Calculated properties

* germanium, Sb_Ge-P_Ge complex, at the measured lattice, charge 0, atom: Sb with 3 Ge at 2.62 to 2.63 Å, part of the defect: PBEsol ΔSCF on r²SCAN geometries (remark: such values missed their lab check, which had only other elements; one k-point can split like atoms by about 0.3 eV) core-level Sb 3d binding-energy shift (relative to Sb on Ge's site at charge +1) -0.83 eV